Simulation summary

Crystal & Symmetry & Case & Method & Remark & Result \\
\hline
beta-gallium sesquioxide & - & P substituting for O, on the O site with 4 Ga neighbours at a mean 2.01 Å, net spin 1 μB at charge +4 and 0 μB at charge +3 & DD-r2SCAN & it has rearranged away from the named sites; one charge is never the lowest (negative U); the same atoms are lower as another defect; an unsure charge correction; one vibration describes it poorly; such barriers missed their lab check, and real ones can be far lower & classical barrier to electron trapping by the defect in charge state +4, from configuration-coordinate curves 0.82 eV; Marcus barrier for electron capture in charge state +4 0.35 eV \\
baddeleyite (zirconium(IV) oxide) & - & Cu substituting for Zr, net spin 1 μB at charge -2 and 0 μB at charge -3 & r2SCAN & the host also self-traps holes; from an extrapolated curve; such barriers missed their lab check, and real ones can be far lower & classical hole-capture energy barrier from the crossing of the configuration-coordinate curves, initial charge -3 1.66 eV \\
diamond cubic Si & Fd-3m & In on Si's site next to Se on Si's site, net spin 0 μB at charge +1 and 1 μB at charge 0 & HISS & from an extrapolated curve; such barriers missed their lab check, and real ones can be far lower & classical barrier to electron trapping by the defect in charge state +1, from configuration-coordinate curves 0.15 eV \\
m-hafnium(IV) oxide & - & complex of Ti substituting for Hf and the N interstitial, net spin 1 μB at charge 0 and 0 μB at charge -1 & r2SCAN & one charge is never the lowest (negative U); such barriers missed their lab check, and real ones can be far lower & classical barrier to electron trapping by the defect in charge state 0, from configuration-coordinate curves 0.36 eV; Marcus barrier for electron capture in charge state 0 0.36 eV \\
low quartz (silicon(IV) oxide) & - & complex of a Si vacancy and the H interstitial, net spin 1 μB at charge -2 and 0 μB at charge -3, in a metastable form at charge -3 & r2SCAN & one charge is never the lowest (negative U); an unsure charge correction; one vibration describes it poorly; such barriers missed their lab check, and real ones can be far lower & classical barrier to electron trapping by the defect in charge state -2, from configuration-coordinate curves 0.09 eV \\
rutile (titanium(IV) oxide) & - & Cu substituting for Ti, net spin 1 μB at charge -2 and 0 μB at charge -3 & r2SCAN & depends on the cell's size; such barriers missed their lab check, and real ones can be far lower & classical barrier to electron trapping by the defect in charge state -2, from configuration-coordinate curves 0.01 eV; Marcus barrier for electron capture in charge state -2 0.01 eV \\
wurtzite GaN & P63mc & F on N's site next to Mn on Ga's site, net spin 4 μB at charge 0 and 5 μB at charge -1 & HISS & one charge is never the lowest (negative U); may be a broken-symmetry spin state; it has rearranged away from the named sites; from an extrapolated curve; such barriers missed their lab check, and real ones can be far lower & classical hole-capture energy barrier from the crossing of the configuration-coordinate curves, initial charge -1 1.24 eV \\
hafnium zirconate (HfZrO$_4$) & Pc, #7 & Rh substituting for Hf, net spin 1 μB at charge -4 and 0 μB at charge -5, in a metastable form at charge -4 & HISS & it has rearranged away from the named sites; one charge is never the lowest (negative U); such barriers missed their lab check, and real ones can be far lower & classical barrier to electron trapping by the defect in charge state -4, from configuration-coordinate curves 0.02 eV; Marcus barrier for electron capture in charge state -4 0.02 eV \\